Simulation summary

Sr2Cu2ZnO2S2 [I4/mmm], (103) surface, ending in ZnO over Sr, from the bulk band edges / HSE06 hybrid DFT / conduction band minimum below the vacuum level 2.0 eV
(201̄) Al₂Cu₂Te₃Se surface [C2, #5], Te-terminated, with Al beneath, from the bulk band edges / r2SCAN+rVV10 / conduction band minimum below the vacuum level 3.6 eV
(001) Re₃MgLa₅O₁₆ surface [P1̄, #2], terminated by a half layer of La, with O beneath, from the bulk band edges / HSE06 hybrid DFT / conduction band minimum below the vacuum level 3.4 eV
(110) Y₃SbO₇ surface [Cmcm, #63], terminated by a half layer of O, with 2 O and Y beneath, from the bulk band edges / r2SCAN meta-GGA / conduction band minimum below the vacuum level 2.4 eV